crystal & space group & system & theory & result \\
\hline
HgZn$_3$S$_2$Se$_2$ & Pm & uniaxially strained by +2% along [100] & r2SCAN & lowest optical phonon at the zone centre (negative if imaginary) 31.30 cm⁻¹ \\
P2S3 & P21/c & on the lattice of As2S3 & PET-OMat-S+D3(BJ) (machine-learned potential) & lowest optical phonon at the zone centre (negative if imaginary) 28.89 cm⁻¹ \\
Nb$_2$Pd$_3$ & Immm & - & r2SCAN & lowest optical phonon at the zone centre (negative if imaginary) 87.69 cm⁻¹ \\
CaSn$_2$As & P4/mmm & in the unit cell of CaSn$_2$Sb & HSE06 & lowest optical phonon at the zone centre (negative if imaginary) -44.84 cm⁻¹ \\
CaMgAu$_2$ & P4/mmm & strained +2.4% in shear between [100] and [001] & PET-MAD-S 1.6 (machine-learned potential) & lowest optical phonon at the zone centre (negative if imaginary) 55.69 cm⁻¹ \\
Cs3Rb5Te4 & Pm & - & HSE06 & lowest optical phonon at the zone centre (negative if imaginary) 15.67 cm⁻¹ \\
Ca$_2$Fe$_2$Ge$_2$C & C2/m & - & PET-OMat-S (machine-learned potential) & lowest optical phonon at the zone centre (negative if imaginary) 116.8 cm⁻¹ \\
Cu$_2$PbSeTe$_2$ & Cmc2$_1$ & - & PET-OMat-S (machine-learned potential) & lowest optical phonon at the zone centre (negative if imaginary) 23.85 cm⁻¹ \\
BAl4Sb5 & I-4 & - & r2SCAN & lowest optical phonon at the zone centre (negative if imaginary) 86.25 cm⁻¹; mean electronic relative permittivity 11.24; long-wavelength refractive index (mean over directions) 3.353 \\
HfPtPdZn & I$\bar{4}$m2 & - & r2SCAN & lowest optical phonon at the zone centre (negative if imaginary) 106.4 cm⁻¹ \\
CsSrCO3F & P-6m2 & - & PBEsol & lowest optical phonon at the zone centre (negative if imaginary) 88.79 cm⁻¹; mean electronic relative permittivity 2.602; long-wavelength refractive index (mean over directions) 1.613; birefringence (extraordinary less ordinary index) -0.110 \\
Ba$_6$Se$_3$TeS$_2$ & C2/m & - & r2SCAN & lowest optical phonon at the zone centre (negative if imaginary) 49.53 cm⁻¹; mean electronic relative permittivity 4.752; long-wavelength refractive index (mean over directions) 2.180 \\
CdHg$_3$Zn$_2$S$_6$ & P3m1 & - & PBEsol & lowest optical phonon at the zone centre (negative if imaginary) 19.64 cm⁻¹; mean lattice thermal conductivity at 300 K 1.501 W/(m K); lattice thermal conductivity across the c axis at 300 K 1.787 W/(m K); mean lattice thermal conductivity at 300 K with a single isotope of each element 1.520 W/(m K) \\
Na$_2$Li$_2$SrP$_2$ & R$\bar{3}$m & - & PET-MAD-S 1.6 (machine-learned potential) & lowest optical phonon at the zone centre (negative if imaginary) 104.8 cm⁻¹; mean lattice thermal conductivity at 300 K 2.469 W/(m K); lattice thermal conductivity across the c axis at 300 K 2.741 W/(m K); lattice thermal conductivity along the c axis at 300 K 1.925 W/(m K); mean lattice thermal conductivity at 300 K with a single isotope of each element 2.474 W/(m K) \\
Cs$_2$HgSiSe$_4$ & I$\bar{4}$ & - & r2SCAN & lowest optical phonon at the zone centre (negative if imaginary) 10.30 cm⁻¹ \\
CsKNa$_2$Te$_2$ & P4mm & +2.4% biaxial strain parallel to (110) & r2SCAN & lowest optical phonon at the zone centre (negative if imaginary) 45.53 cm⁻¹ \\
CaGeIn4Se8 & R3m & - & PBEsol & lowest optical phonon at the zone centre (negative if imaginary) 32.23 cm⁻¹ \\
rock-salt indium(III) nitride & Fm$\bar{3}$m & (110) biaxial strain, ε$_∥$ = -2.4%, ε$_⊥$ = 0 & r2SCAN & lowest optical phonon at the zone centre (negative if imaginary) 314.5 cm⁻¹ \\
Ca$_2$AgCd & Fm$\bar{3}$m & - & SevenNet-0 (machine-learned potential) & lowest optical phonon at the zone centre (negative if imaginary) 50.51 cm⁻¹ \\
TiAgZn2 & Fm-3m & - & PET-OMat-S (machine-learned potential) & lowest optical phonon at the zone centre (negative if imaginary) 138.6 cm⁻¹ \\
Nb$_4$Ta$_3$Mo$_2$ & P$\bar{3}$m1 & in the unit cell of Nb$_4$W$_3$Mo$_2$ & PET-OMAD-S (machine-learned potential) & lowest optical phonon at the zone centre (negative if imaginary) 74.46 cm⁻¹ \\
AgGa$_4$AlSe$_8$ & P$\bar{4}$2m & - & LDA & lowest optical phonon at the zone centre (negative if imaginary) 41.72 cm⁻¹ \\
tetragonal yttrium niobate & - & (001) biaxial strain, ε$_∥$ = +2.4%, ε$_⊥$ = 0 & PBEsol & lowest optical phonon at the zone centre (negative if imaginary) 111.5 cm⁻¹; mean electronic relative permittivity 4.765; long-wavelength refractive index (mean over directions) 2.183; birefringence (extraordinary less ordinary index) -0.081 \\
SiSSe & C2/m & - & r2SCAN+D3(BJ) & lowest optical phonon at the zone centre (negative if imaginary) 61.17 cm⁻¹ \\